r²SCAN predicts that a Ga atom (neighbours O at 1.83, 1.84 and 1.94 Å; H at 1.54 Å; nearest metal Ga at 2.91 Å; 1.54 Å from the defect) at interstitial H (charge -1; as H on metal; nearest metals Ga at 1.5 Å, Ga at 2.6 Å, Ga at 3.4 Å, Ga at 3.4 Å and Ga at 3.5 Å) in a-Ga2O3 (remark: not checked against measurements; a learned potential made the glass; usually not the lowest form at this charge; without the cell's charged background, about 0.2 eV higher per unit of positive charge; with the core hole its sign may differ) has an initial-state Ga 1s core-level binding energy shift relative to the Ga average in the defect-free film of -0.73 eV and a defect-induced initial-state shift in the Ga 1s binding energy of the same atom of -0.75 eV. r²SCAN predicts that a Ga atom (bonded to 4 O; 3.22 Å from the defect) at an O vacancy (charge +2; the missing O was bonded to 2 Ga and 1 Zn; nearest metals Ga at 2.2 Å, Zn at 2.5 Å, Ga at 2.9 Å, Ga at 3.0 Å and Ga at 3.2 Å) in amorphous In-Ga-Zn oxide (In:Ga:Zn = 1:4:1) (remark: not checked against measurements; a learned potential made the glass; includes a lasting rearrangement of the glass; without the cell's charged background, about 0.2 eV higher per unit of positive charge; with the core hole its sign may differ) has an initial-state Ga 1s core-level binding energy shift relative to the Ga average in the defect-free film of 0.01 eV and a defect-induced initial-state shift in the Ga 1s binding energy of the same atom of 0.21 eV. r²SCAN gives a Ga atom (bonded to 4 O; 3.69 Å from the defect) at interstitial H (charge +1; as a hydroxyl; nearest metals Ga at 2.4 Å, Ga at 2.5 Å, In at 2.5 Å, Ga at 2.7 Å and Ga at 3.3 Å) in amorphous indium gallium oxide with an atomic In:Ga ratio of 1:5 (remark: not checked against measurements; a learned potential made the glass; without the cell's charged background, about 0.2 eV higher per unit of positive charge; with the core hole its sign may differ) an initial-state Ga 1s core-level binding energy shift relative to the Ga average in the defect-free film of 0.53 eV and a defect-induced initial-state shift in the Ga 1s binding energy of the same atom of 0.16 eV.